Q: What does hybrid DFT (HSE06) give for the (010) facet of AsGePZn [Cc, No. 9] (thickness t = 3.9 Å)?
A: The calculated band-gap energy is 1.81 eV.

Task: estimate the DFT (r2SCAN) result for Mg substituting for In (next to 12 In) in In7Al [Fm-3m] (1 in 28).
Answer: unit-cell parameter a 9.261 Å, average distance from the dopant site to its 12 nearest neighbors 3.228 Å and change in cell volume per atom -1.274 %

Task: estimate the DFT (r2SCAN) result for a neutral Al-on-As antisite in Al4PAs2Sb [Amm2] (32-atom cell).
Answer: mean radial displacement of the defect's first coordination shell (positive outward) -0.004 Å and displacement d_max of the most displaced host atom 0.332 Å

Task: estimate the LAK result for Tl5AgO2S [P4/mmm].
Answer: near-Fermi-level density of states (DOS, window half-width ≈ 0.4 eV) 0.147 states/eV per atom

Q: What does DFT (r2SCAN) give for neutral Zn on the Sn site (Zn_{Sn}) (4-fold site) in Rh₄Sn₃Sr₂Zn [P4̄m2, No. 115] (30 atoms/cell)?
A: The mean radial displacement of the defect's first coordination shell (positive outward) is -0.091 Å and the displacement d_max of the most displaced host atom is 0.091 Å.

Q: What does DFT (PBEsol) give for the (001) facet of Sb₅Sc₄Ti [I4/mmm, No. 139] (thickness t = 14.4 Å)?
A: The specific surface energy is 0.61 J/m².

Q: What does DFT (PBEsol) give for Sr2UAg2S5 [C2/m]?
A: The density is 5.812 g/cc, the ⟨dNN⟩ is 2.617 Å, the unit-cell parameter a is 13.35 Å, the b-axis lattice constant is 3.994 Å, the lattice parameter c is 9.768 Å and the conventional-cell β is 120.0 °.

Q: What does r²SCAN+SOC give for PdRh₄Ta₅ [P4/mmm, No. 123] (remark: doubtful: it includes the strain energy of another functional's geometry)?
A: The E_f is -0.46 eV/atom.

Task: estimate the HSEsol result for a neutral Y vacancy (V_{Y}) in In₃Pd₂Y₃ [P31m, No. 157] (24 atoms/cell).
Answer: near-Fermi-level density of states (DOS, window half-width ≈ 0.4 eV) 0.500 states/eV per atom

Task: estimate the vdW-DF2 result for the (100) facet of BeS₄Zn₃ [I4̄2m, No. 121] (thickness t = 5.2 Å).
Answer: valence band maximum below the vacuum level 6.51 eV

Q: What does r²SCAN+D3(BJ)-ATM give for the (101̄0) facet of Ag₂Mg₃Rh [P3̄m1, No. 164] (thickness t = 11.8 Å)?
A: The specific surface energy is 1.50 J/m².

Task: estimate the DFT (r2SCAN) result for a neutral Br vacancy (V_{Br}) (4-fold site) in Br₅CsSn₂ [Fmmm, No. 69] (32-atom supercell, referenced to the pure elements).
Answer: formation enthalpy 3.28 eV

Task: estimate the EAM (force field) result for the (100) facet of CuFePt [Imm2, No. 44] (thickness t = 5.4 Å).
Answer: specific surface energy 2.53 J/m²

Task: estimate the HSEsol result for the (010) facet of MgPb₄Se₅ [C2/m, No. 12] (thickness t = 8.4 Å).
Answer: calculated smallest direct gap 2.031 eV

Q: What does r²SCAN-L give for H₆SnSr [R3̄, No. 148]?
A: The median of the optical transition energies is 6.018 eV.

Q: What does N12 give for AgPdY₂ [P4/mmm, No. 123]?
A: The near-Fermi-level density of states (DOS, window half-width ≈ 0.4 eV) is 0.749 states/eV per atom.

Q: What does MACE-MPA-0 (machine-learned potential) give for Zr-site Ce (Ce_{Zr}) in AlB2-type B₂Zr (1-in-8 replacement)?
A: The energy of substitution is 2.67 eV.

Task: estimate the hybrid DFT (HSE06) result for Cu substituting for Rh in Mg6Rh2Pt [P-3m1] (1 in 8).
Answer: energy of substitution 1.66 eV

Task: estimate the r²SCAN+rVV10 result for the (100) surface of La2TaN3O [Immm] (9.9 Å film).
Answer: valence band maximum below the vacuum level 3.06 eV

Q: What does DFT (PBEsol) give for the (100) facet of MgN₄WZn₂ [I4̄2m, No. 121] (thickness t = 11.7 Å)?
A: The electron affinity is 5.45 eV.

Q: What does hybrid DFT (HSE06) give for the (110) facet of AuHfPt₂ [P4/mmm, No. 123] (thickness t = 7.3 Å)?
A: The near-Fermi-level density of states (DOS, window half-width ≈ 0.2 eV) is 0.343 states/eV per atom.

Q: What does hybrid DFT (HSE06) give for In-site Cr (Cr_{In}) in tetragonal AgInSe₂ (1-in-8 replacement)?
A: The energy of substitution is 1.10 eV.

Task: estimate the MACE-MPA-0 (machine-learned potential) result for Cd₅SSe₃Te [Cm, No. 8] (remark: doubtful: the cell and its end members may not have kept one structure).
Answer: enthalpy of mixing ΔH_mix from the I4/m end members Cd₅SSe₄ and Cd₅STe₄ 9.607 meV per atom

Task: estimate the PET-MAD-S 1.6 (machine-learned potential) result for a neutral Pd vacancy (V_{Pd}) (4-fold site) in F₅Pd₂Rb [Imma, No. 74] (32-atom supercell, referenced to the pure elements).
Answer: formation enthalpy -0.11 eV